NbPS4 (I-4, tetragonal) ((001) biaxial strain, ε∥ = +2%, ε⊥ = 0) was studied in SevenNet-l3i5 (machine-learned potential), where its lowest zone-center optical phonon frequency (negative if imaginary) equals 68.38 cm-1. As6CuEu3Pd8 (C2/m, monoclinic) was studied in PBE+U, where its largest on-site spin moment equals 6.710 Bohr magnetons. HfMoO5 (Pm) (-3% uniaxial strain along [100]) was studied in GGA-PBE, where its calculated lowest direct bandgap equals 0.557 eV. SSeTe6Ti2W2 (Pm, monoclinic) was studied in rev-vdW-DF2, where its mass density equals 7.467 g/cm3, its mean nearest-neighbour distance equals 2.615 Å, its lattice parameter along the a axis equals 6.111 Å, its b-axis lattice constant equals 3.519 Å, its c-axis length equals 13.87 Å and its conventional unit-cell parameter β equals 91.81 °. Within SevenNet-0 (machine-learned potential), CoAuSi2 (Pmn21) (-1.2% uniaxial strain along [100]) (remark: doubtful: it relaxed to a cell whose proportions differ from the given one's by over 8%) is found to have a strain energy Es of 0.314 meV/atom and a uniaxial tensile stress (negative in compression) of -0.589 GPa. CNNbV (R3m, rhombohedral) ((0001) in-plane biaxial strain of -1.6%) was studied in r2SCAN meta-GGA, where its εzz (z normal to the (0001) plane) equals 1.127 %. GeNbSiTi (Pmm2, orthorhombic) ((001) in-plane biaxial strain of -1%) was studied in r2SCAN meta-GGA, where its density of states within about 0.2 eV of the Fermi energy equals 0.473 states/eV per atom, its strain energy Es equals 3.718 meV/atom and its average in-plane normal stress (+ tensile, − compressive) equals -3.785 GPa. Experimentally, BaO3Ti (perovskite, P4mm) has a band gap of 3.3 eV (approximate). Within GGA-PBE, rhombohedral BaO3Ti (R3m, rhombohedral) is found to have a calculated energy gap of 2.6 eV. Within DFT-LDA, InAlSb2 (P-4m2) (-0.75% biaxial strain in the (001) plane) (remark: without LO-TO splitting) is found to have a highest-frequency Γ mode without LO–TO splitting of 316 cm-1. Ge2NbTi (Amm2, orthorhombic) was studied in GGA-PBEsol, where its lattice parameter along the a axis equals 8.406 Å, its b-axis lattice constant equals 3.058 Å, its c-axis length equals 5.035 Å, its mass density equals 7.340 g/cm3, its mean nearest-neighbour distance equals 2.706 Å and its shortest Ti–neighbor distance in the first coordination shell equals 2.695 Å. Within GGA-PBE, FeMn2Ni (P4/mmm, tetragonal) ((100) in-plane biaxial strain of -2.25%) is found to have a density of states within about 0.2 eV of the Fermi energy of 0.996 states/eV per atom, an average Fermi velocity of 2.282 10⁵ m/s, a spin polarisation in the vicinity of the Fermi level of 31.44 % and a largest on-site spin moment of 2.685 Bohr magnetons. AsGa4P3 (Amm2, orthorhombic) was studied in DFT-LDA, where its reciprocal of the direction-averaged inverse hole effective mass equals 0.175 m_0.